formula & space group & system & theory & remark & result \\
\hline
PdMgLa2 & P4/mmm, No. 123 & - & r²SCAN & - & absolute value of the nuclear quadrupole coupling constant of magnesium 1.88 MHz; highest zero-field quadrupole resonance frequency of the Mg nuclei 0.563 MHz; electric field gradient Vzz at Pd -3.18 ×10²¹ V/m²; (Vxx − Vyy)/Vzz at the Pd site 0.00; absolute value of the nuclear quadrupole coupling constant of palladium 50.7 MHz; highest zero-field quadrupole resonance frequency of the Pd nuclei 15.2 MHz \\
PtRuTa2 & C2/m, No. 12 & - & r²SCAN & - & density of states at the Fermi level 0.69 per eV per atom \\
ordered SrSn0.5Ge0.5 & P21/m, No. 11 & - & r²SCAN & - & ωp 2.57 eV; vF,rms 5.10 ×10⁵ m/s; resistivity–mean free path product (ρλ) 40.1 ×10⁻¹⁶ Ω m²; minimum plasma energy ħω_p 1.67 eV; max. plasma freq. 3.23 eV; best-axis ρλ 26.4 ×10⁻¹⁶ Ω m² \\
Ru2Ba3O7 & I4/mmm, No. 139 & - & r²SCAN & - & interband ε2 at 3 eV 3.8; interband ε2 at 5 eV 3.9 \\
CeCr3B4O12 & R32, No. 155 & - & r²SCAN+U shifted to the HSE06 gap & - & photon energy at which the direct absorption coefficient reaches 1 μm⁻¹ 3.70 eV; calculated E_onset − Eg 0.16 eV; photon energy at which the direct absorption coefficient reaches 10 μm⁻¹ 5.53 eV; α_direct at λ = 589 nm 0.00 per μm; theoretical maximum power conversion efficiency of a 0.5 μm thick solar cell from direct absorption 0.6 % \\
Sn3LaBa4O12 & Im-3m, No. 229 & - & r²SCAN & - & volume scaling exponent of the magnetic moment 0.33; bulk modulus (K) 133 GPa \\
CuPdSrSi2 & I-4m2, No. 119 & - & r²SCAN & - & ωp 5.39 eV; vF,rms 6.79 ×10⁵ m/s; resistivity–mean free path product (ρλ) 12.3 ×10⁻¹⁶ Ω m²; minimum plasma energy ħω_p 5.12 eV; max. plasma freq. 5.90 eV; best-axis ρλ 10.7 ×10⁻¹⁶ Ω m² \\
PuMnCsF6 & P312, No. 149 & - & r²SCAN+U shifted to the HSE06 gap & - & photon energy at which the direct absorption coefficient reaches 1 μm⁻¹ 5.74 eV; calculated E_onset − Eg 2.02 eV; photon energy at which the direct absorption coefficient reaches 10 μm⁻¹ 7.02 eV; α_direct at λ = 589 nm 0.00 per μm; theoretical maximum power conversion efficiency of a 0.5 μm thick solar cell from direct absorption 0.0 % \\
ZrO2 & P4/n, No. 85 & - & r²SCAN & - & ab-plane effective electron mass 1.8 m₀; effective electron mass in the c direction 0.93 m₀ \\
NpMnBa3S6 & R-3c, No. 167 & - & r²SCAN+rVV10 & - & splitting between the top valence band and the next same-spin band 0.00 eV \\
Pu3CuTl2O12 & C2/m, No. 12 & - & r²SCAN & - & electron effective mass along [100] 2.1 m₀; me*[010] 3.7 m₀ \\
Cr2NiRbO8 & P-3, No. 147 & - & r²SCAN+U & - & effective valence band density of states (300 K) 2.4e+20 cm⁻³; splitting between the top valence band and the next same-spin band 0.28 eV; depth of the opposite-spin valence-band top below the VBM 0.30 eV \\
Ti3TeS8 & R-3m, No. 166 & - & r²SCAN + spin-orbit coupling & - & VB spin splitting 0.00 meV; spin-splitting parameter α of the valence band 0.00 eV Å; conduction-band spin splitting 0.00 meV; conduction-band spin-splitting coefficient α 0.00 eV Å \\
InSbS & Cm, No. 8 & - & r²SCAN+rVV10 & - & density of states effective mass of holes 1.4 m₀; effective valence band density of states (300 K) 4e+19 cm⁻³; E(VB) − E(VB−1) 0.32 eV \\
ordered Zr2Sn0.5Si0.5 & P4/mcc, No. 124 & - & r²SCAN & - & electric field gradient Vzz at Si 5.05 ×10²¹ V/m²; (Vxx − Vyy)/Vzz at the Si site 0.00 \\
Cu2Lu2O5 & Pna21, No. 33 & - & r²SCAN & - & c-axis hole mass mh,c 11 m₀; effective hole mass parallel to a 11 m₀; mh* (∥ b) 28 m₀ \\
Sn2AgNaBr6 & R3, No. 146 & 119Sn Mössbauer spectrum & r²SCAN+rVV10 & - & average isomer shift relative to CaSnO3 or SnO2 4.06 mm/s \\
Ba6Sn2F & P21/c & - & r²SCAN & - & ΔHf -1.12 eV per atom \\
RuFeY2Si2 & P-4m2, No. 115 & - & r²SCAN & - & Bader volume averaged over Y sites 17.1 Å³; Bader volume averaged over Fe sites 12.8 Å³; Bader volume averaged over Ru sites 19.1 Å³; Bader volume averaged over Si sites 22.6 Å³ \\
Ba8Sc & I4/mmm & - & r²SCAN & - & density of states at the Fermi level 1.01 per eV per atom \\
Ta3B2S & P63/mmc, No. 194 & - & r²SCAN & - & volume per atom 13.3 Å³/atom \\
TbI3O9 & P21/c, No. 14 & - & HSE06 & 4f levels left out & calculated E_gap 5.01 eV \\
Cu3Ca2O5 & Immm, No. 71 & - & r²SCAN+U & - & n(Cu 3d) per atom summed over filled states 9.2; occupied Cu 3d band center relative to the valence band maximum -3.86 eV; n(O 2p) per atom summed over filled states 5.3; occupied O 2p band center relative to the valence band maximum -2.79 eV \\
PbTi2C MAX phase & - & - & r²SCAN & - & reflectance at a wavelength of 450 nm 46 %; reflectance at a wavelength of 550 nm 48 %; reflectance at a wavelength of 633 nm 51 %; reflectance at a wavelength of 650 nm 51 % \\
Ga2Zn4Ca3 & C2/m, No. 12 & - & r²SCAN & - & ΔHf -0.41 eV per atom \\
NiCrAs2 & Pnnm, No. 58 & - & r²SCAN & - & density of states at the Fermi level 0.47 per eV per atom \\
Ni2ScLa & Amm2, No. 38 & - & r²SCAN & - & mean imaginary part of the interband dielectric function from 800 to 2500 nm 33 \\
CuLaSrS3 & Cmcm, No. 63 & - & r²SCAN & - & electric field gradient Vzz at Sr -3.53 ×10²¹ V/m²; (Vxx − Vyy)/Vzz at the Sr site 0.76; absolute value of the nuclear quadrupole coupling constant of strontium 26.0 MHz; highest zero-field quadrupole resonance frequency of the Sr nuclei 4.13 MHz; electric field gradient Vzz at La 4.80 ×10²¹ V/m²; (Vxx − Vyy)/Vzz at the La site 0.21 \\
K2MoF6 & P-3m1 & - & r²SCAN+U & - & Curie–Weiss θ -1.3 K \\
TlCs2F5 & C2/m, No. 12 & - & r²SCAN & - & me*[010] 0.64 m₀; effective mass of conduction electrons along a direction inclined 3° to the reciprocal lattice vector a* 0.97 m₀; effective mass mn* for electrons 3° away from the c axis 1.1 m₀ \\
GaTlFr2Cl6 & Fm-3m, No. 225 & - & r²SCAN+rVV10 shifted to the HSE06 gap & - & photon energy at which the direct absorption coefficient reaches 10 μm⁻¹ 4.02 eV; α_direct at λ = 589 nm 0.00 per μm; theoretical maximum power conversion efficiency of a 0.5 μm thick solar cell from direct absorption 0.0 % \\
ZrBaSe3 & C2221, No. 20 & - & r²SCAN+rVV10 & - & volume-specific absorption cross-section σ_abs/V of a small sphere in H₂O (400–700 nm) 8.6 μm²/μm³; volume-specific absorption cross-section σ_abs/V of a small sphere in H₂O (700–1350 nm) 4.2 μm²/μm³ \\